| formula | symmetry | method | formation energy [eV/atom] |
|---|---|---|---|
| C18H10Te2 | P21/c | r2SCAN+D3(BJ) | 0.1 |